Simulation summary

Q: What does HSE06 give for BaY in Cmmm?
A: The electronic DOS in a window of about ±0.2 eV centered on the Fermi energy is 1.324 states/eV per atom and the ⟨vF⟩ is 2.784 10⁵ m/s.

Task: estimate the LDA result for WPt2Ni in Pmmm.
Answer: electronic DOS in a window of about ±0.2 eV centered on the Fermi energy 0.680 states/eV per atom and ⟨vF⟩ 4.956 10⁵ m/s

Q: What does HISS give for Al₆ZnSr₂ in C2/m?
A: The electronic DOS in a window of about ±0.2 eV centered on the Fermi energy is 0.286 states/eV per atom.

Task: estimate the HSE12s result for MgLuCu3Ag in R3m (on the lattice of MgScCu3Ag).
Answer: electronic DOS in a window of about ±0.2 eV centered on the Fermi energy 0.395 states/eV per atom